DFT results

[ωB97X-D3(BJ)] gaseous CoOF⁺, quartet, cation of: fluorooxocobalt (remark: a ground state's spin is unsure): Hirshfeld charge of the cobalt atom = 1.08 e, Hirshfeld charge of the oxygen atom = 0.03 e, Hirshfeld charge of the fluorine atom = -0.11 e, Co Hirshfeld spin population = 2.99, O Hirshfeld spin population = -0.34, F Hirshfeld spin population = 0.35
[ωB97X-D3(BJ)] gaseous CoCl2(NCMe)⁻, triplet, in loosely held pieces, anion of: (acetonitrile)dichlorocobalt: Hirshfeld charge of the cobalt atom = -0.06 e, Hirshfeld partial charge on each chlorine atom = -0.42 e, Co Hirshfeld spin population = 1.93, Hirshfeld atomic spin population of each Cl = 0.04
[ωB97X-D3(BJ)] gaseous CoH(CO)4⁺, doublet, cation of: tetracarbonylhydridocobalt: Hirshfeld charge of the cobalt atom = 0.14 e, Hirshfeld charge of the hydrogen atom = 0.02 e, least positive Hirshfeld partial charge among the CO ligands = 0.20 e, maximum Hirshfeld ligand charge q_max(CO) = 0.21 e, Co Hirshfeld spin population = 0.97, H Hirshfeld spin population = -0.04
[ωB97X-D3(BJ)] gaseous CoBr2, name: cobalt dibromide: Hirshfeld charge of the cobalt atom = 0.39 e, Hirshfeld partial charge on each bromine atom = -0.19 e, Co Hirshfeld spin population = 2.67, Hirshfeld atomic spin population of each Br = 0.16
[ωB97X-D3(BJ)] gaseous CoCl2⁻, triplet, anion of: cobalt dichloride: Hirshfeld charge of the cobalt atom = -0.10 e, Hirshfeld partial charge on each chlorine atom = -0.45 e, Co Hirshfeld spin population = 1.92, Hirshfeld atomic spin population of each Cl = 0.04
[ωB97X-D3(BJ)] gaseous CoF(OH), name: fluoro(hydroxo)cobalt: Hirshfeld charge of the cobalt atom = 0.60 e, Hirshfeld charge of the fluorine atom = -0.34 e, Hirshfeld charge on the hydroxyl group = -0.25 e, Co Hirshfeld spin population = 2.75, F Hirshfeld spin population = 0.10, Hirshfeld fragment spin population ρ_spin of the hydroxo ligand = 0.15
[ωB97X-D3(BJ)] gaseous CoCp(CNMe)⁻, doublet, anion of: (cyclopentadienyl)(methyl isocyanide)cobalt: Hirshfeld charge of the cobalt atom = -0.03 e, Hirshfeld fragment charge of Cp = -0.50 e, Hirshfeld charge on the methyl isocyanide ligand = -0.47 e, Co Hirshfeld spin population = 1.55, Hirshfeld spin density on the cyclopentadienyl ligand = 0.05, Hirshfeld spin population on the methyl isocyanide ligand = -0.59
[ωB97X-D3(BJ)] gaseous CoBr(CO)2⁻, doublet, anion of: bromodicarbonylcobalt: Hirshfeld charge of the cobalt atom = -0.12 e, Hirshfeld charge of the bromine atom = -0.45 e, net Hirshfeld charge of each carbonyl (CO) ligand = -0.22 e, Co Hirshfeld spin population = 1.19, Br Hirshfeld spin population = 0.07, Hirshfeld spin density on each carbonyl ligand = -0.13
[ωB97X-D3(BJ)] gaseous CoBr3⁺, quartet, rearranged, cation of: cobalt tribromide: Hirshfeld charge of the cobalt atom = 0.41 e, algebraically smallest Hirshfeld charge of an individual bromine atom = -0.01 e, maximum Hirshfeld atomic charge q_max(Br) = 0.30 e, Co Hirshfeld spin population = 2.59, lowest Hirshfeld spin population among the bromine atoms = 0.05, maximum Hirshfeld atomic spin population for Br = 0.31
[ωB97X-D3(BJ)] gaseous CoCl2(NHMe2)⁺, quintet, cation of: dichloro(dimethylamine)cobalt: Hirshfeld charge of the cobalt atom = 0.53 e, Hirshfeld partial charge on each chlorine atom = -0.02 e, Hirshfeld charge on the dimethylamine ligand = 0.50 e, Co Hirshfeld spin population = 2.94, Hirshfeld atomic spin population of each Cl = 0.44, Hirshfeld spin population on the dimethylamine ligand = 0.18
[ωB97X-D3(BJ)] gaseous CoOCl⁻, quartet, anion of: chlorooxocobalt: Hirshfeld charge of the cobalt atom = 0.02 e, Hirshfeld charge of the oxygen atom = -0.58 e, Hirshfeld charge of the chlorine atom = -0.44 e, Co Hirshfeld spin population = 2.40, O Hirshfeld spin population = 0.54, Cl Hirshfeld spin population = 0.06
[ωB97X-D3(BJ)] gaseous CoH(CO), name: carbonylhydridocobalt: Hirshfeld charge of the cobalt atom = 0.19 e, Hirshfeld charge of the hydrogen atom = -0.20 e, q_Hirshfeld(CO) = 0.01 e, Co Hirshfeld spin population = 2.10, H Hirshfeld spin population = -0.01, Hirshfeld ρs(CO ligand) = -0.08
[ωB97X-D3(BJ)] gaseous Co(CO)2(NO)(OH2), name: aquadicarbonyl(nitrosyl)cobalt: Hirshfeld charge of the cobalt atom = 0.03 e, net Hirshfeld charge of each carbonyl (CO) ligand = -0.01 e, Hirshfeld charge on the nitrosyl ligand = -0.21 e, Hirshfeld charge on the aqua ligand = 0.20 e
[ωB97X-D3(BJ)] gaseous Co(tBu-dad), name: (1,4-di-tert-butyl-1,4-diazabutadiene)cobalt (remark: a ground state's spin is unsure): Hirshfeld charge of the cobalt atom = 0.18 e, Hirshfeld charge on the 1,4-di-tert-butyl-1,4-diazabutadiene ligand = -0.18 e, Co Hirshfeld spin population = 2.01, Hirshfeld spin population on the 1,4-di-tert-butyl-1,4-diazabutadiene ligand = 0.99